Q: What does MACE-MPA-0 (machine-learned potential) give for the Nb-Mo-Ru compound Nb6Mo5Ru (space group Immm, #71)?
A: The modulus of rigidity (Hill average) is 88.62 GPa, the Young's modulus (Voigt–Reuss–Hill average) is 238.6 GPa, the ν_VRH is 0.346, the isotropic aggregate VP is 6.332 km/s, the vt (polycrystal) is 3.070 km/s and the θD from elastic constants is 401.4 K.

Task: estimate the DFT-PBEsol result for the manganese cadmium arsenide MnCd7As16 (space group C2, #5) (middle impurity pair).
Answer: total spin moment ms of the cell 9.984 μB, maximum local spin moment 4.174 μB and energy change ΔE on forming the pair from isolated defects -0.028 eV

Q: What does DFT-r2SCAN give for the (101) surface of CuInSn (space group P42/mmc) (3.6 Å film)?
A: The DOS near EF (about ±0.2 eV) is 0.465 states/eV per atom.

Q: What does DFT-PBEsol give for a neutral missing S atom (site 1 of 3) in lead tin sulfide Pb3SnS4 (space group Pmn21, #31) (supercell size: 32 atoms)?
A: The calculated ε(lowest unoccupied) − ε(highest occupied) is 0.000 eV.

Q: What does DFT-HSE06 give for the (001) facet of Ta-Nb-Ru compound TaNb5Ru6 (space group Immm, #71) (12.6 Å thick layer)?
A: The workfunction is 4.5 eV.

Task: estimate the r²SCAN+rVV10 result for the (110) facet of Ti-Ni compound TiNi4 (space group I4/m, #87) (4.0 Å thick layer).
Answer: workfunction 4.6 eV

Task: estimate the DD-RSH-CAM result for Ga substituting for B in Al2BAs3 (space group I-4m2) (1 in 5).
Answer: calculated largest energy gap near the Fermi level 1.713 eV and calculated ε(lowest unoccupied) − ε(highest occupied) 1.713 eV

Q: What does sX-LDA give for the (010) facet of barium tin telluride BaSn5Te6 (space group C2/m, #12) (20.4 Å thick layer)?
A: The calculated direct band gap is 0.593 eV.

Q: What does DFT-HSE06 give for a (100) film of Y-In compound YIn6 (ca. 10 Å thick, outermost indium exchanged for tin)?
A: The calculated bandgap is 0.0 eV.

Task: estimate the DFT-HSE06 result for the (010) surface of HfO2 (space group Pbcn) (11.4 Å film).
Answer: conduction band minimum below the vacuum level 2.1 eV
Experiment gives HfO2 (phase not stated) an electron affinity of 2.5 eV.

Q: What does vdW-DF3-opt2 give for the (10-10) facet of Ti-Cu-Ga compound Ti6CuGa2 (space group P-62m, #189) (12.6 Å thick layer)?
A: The calculated bandgap is 0.0 eV.

Task: estimate the DFT-r2SCAN result for Mg substituting for Pd in B2 PdAl (space group Pm-3m) (1 in 16).
Answer: ΔE_sub 1.8 eV

Task: estimate the MACE-MPA-0 (machine-learned potential) result for the La-Ni-Sn compound La2NiSn4 (space group Amm2, #38).
Answer: V/N 26 Å³ per atom

Task: estimate the DFT-HSE06 result for the (001) facet of thallium chloride TlCl (space group Fm-3m, #225) (12.7 Å thick layer).
Answer: E_vac − E_VBM 6.1 eV

Task: estimate the DFT-PBEsol result for a neutral missing Te atom in a sheet of Li2TeI6 (supercell size: 63 atoms).
Answer: thickness d from the bottommost to the topmost atom 3.497 Å, average outward breathing displacement of the defect's nearest neighbours -0.339 Å and maximum atomic displacement in the host lattice 0.586 Å

Q: What does DFT-PBEsol give for the tantalum niobium carbide TaNb4C5 (space group R-3m, #166)?
A: The DOS near EF (about ±0.4 eV) is 0.352 states/eV per atom.

Q: What does DFT-PBEsol give for a (101) film of Sc-Pd-Ga compound Sc3PdGa2 (around 9 Å thick, {310} surface in the parent cubic setting)?
A: The calculated bandgap is 0.0 eV.

Task: estimate the EAM (force field) result for the Ti-Ta-Mo compound Ti2TaMo2 (space group R-3m, #166).
Answer: elastic stiffness coefficient c44 59.68 GPa, ν_VRH 0.313, isotropic aggregate VP 5.314 km/s, vt (polycrystal) 2.775 km/s and θD from elastic constants 360.1 K

Task: estimate the DFT-r2SCAN result for a neutral Cl vacancy in CsCdCl2Br (space group P4/mmm) (40-atom cell, from the pure elements) (remark: doubtful).
Answer: formation enthalpy 3.0 eV

Q: What does PBEsol+SOC give for the (311) facet of Pu-Ga compound Pu3Ga (space group Pm-3m, #221) (5.4 Å thick layer) (remark: not the ground state)?
A: The workfunction is 3.3 eV.

Task: estimate the TM result for CaAg2GeS2Se2 (space group C2, #5).
Answer: effective mass of electrons 0.25 m_e

Q: What does DFT-r2SCAN give for a Cd-on-In substitution (6-fold site) in Sr-In compound SrIn5 (space group F-43m, #216) (1/20 substitution) (remark: doubtful: the k-mesh, or the interpolation on it, may be too coarse)?
A: The ⟨dNN⟩ (dopant site, 6-fold coordination) is 3.012 Å.

Q: What does r²SCAN-L give for In5Ga3Se6S2 (space group P3m1, #156) (remark: doubtful: it includes the strain energy of another functional's geometry)?
A: The ΔHf is -0.6 eV/atom.

Task: estimate the OFR2 result for a Si-on-Al substitution (site 4 of 6) in Al6P3As2Sb (space group Cm, #8) (1/36 substitution).
Answer: calculated largest energy gap near the Fermi level 0.940 eV and calculated ε(lowest unoccupied) − ε(highest occupied) 0.000 eV

Task: estimate the DFT-PBEsol result for Y4SeS2 (space group R-3m) (remark: without LO-TO splitting).
Answer: highest phonon wavenumber at q = 0 (without LO–TO splitting) 313 1/cm

Task: estimate the DFT-HSE06 result for the (010) facet of Ru-Co-Ni compound Ru3Co2Ni2 (space group Cm, #8) (3.9 Å thick layer) (remark: doubtful: the run may have ended in a false, metastable or unconverged electronic or spin state).
Answer: net magnetization 1.4 Bohr magnetons per atom

Task: estimate the DFT-r2SCAN result for the (100) facet of yttrium palladium germanide YPd2Ge2 (space group I4/mmm, #139) (8.4 Å thick layer).
Answer: E_surf 1.4 J/m2

Q: What does r²SCAN+D4 give for the strontium lanthanum zinc silicide SrLaZn2Si2 (space group P-3m1, #164)?
A: The DOS near EF (about ±0.2 eV) is 0.368 states/eV per atom.

Task: estimate the r²SCAN+SOC result for the (010) facet of lutetium oxide LuO2 (space group C2/m, #12) (7.1 Å thick layer).
Answer: E_vac − E_VBM 4.5 eV

Q: What does DFT-HSE06 give for the (110) facet of Zr6C2N (space group P42/mnm, #136) (7.7 Å thick layer) (remark: doubtful: it includes the strain energy of another functional's geometry)?
A: The E_surf is 2.2 J/m2.

Task: estimate the DFT-r2SCAN result for a neutral missing Pt atom in Pt-Ni-Al compound PtNi3Al4 (space group I4/mmm, #139) (supercell size: 32 atoms).
Answer: DOS near EF (about ±0.4 eV) 0.420 states/eV per atom

Task: estimate the DFT-r2SCAN result for a Pb-on-In substitution in palladium indium antimonide Pd6InSb (space group P-6m2, #187) (1/6 substitution).
Answer: a-axis lattice constant 5.684 Å, lattice constant c 4.613 Å, ⟨dNN⟩ (dopant site, 12-fold coordination) 2.864 Å and volume change per atom 0.515 %